DFT results

* Th₂RhCu₂(101) surface in Cmcm, orthorhombic: PBEsol surface energy γ 1.38 J/m²
* YNi₇O₁₂(100) surface in Im3̄, cubic: r2SCAN surface energy γ 1.58 J/m²
* ordered Ta₀.₈Nb₀.₂Re(100) surface in I4/mmm, tetragonal: r2SCAN surface energy γ 3.40 J/m²
* Cd4Ta2O9 in P21/c, (11-3) surface: r2SCAN surface energy γ 1.13 J/m²
* Sr₂CaO₃(103) surface in Fddd, orthorhombic: r2SCAN+rVV10 surface energy γ 0.79 J/m²
* Al₃BN₄(313̄) surface in Cm, monoclinic: r2SCAN surface energy γ 1.86 J/m²
* corundum-type Mg4Ta2O9 in P-3c1, (10-10) surface: r2SCAN surface energy γ 1.36 J/m²
* CaZnPbAs₂(0001) surface in R3̄m, rhombohedral: r2SCAN+rVV10 surface energy γ 0.22 J/m²